Calculated properties

formula; space group; method; DOS spin polarization at EF [%]
Rb3Ag2PdF9; P-3m1; r2SCAN; 100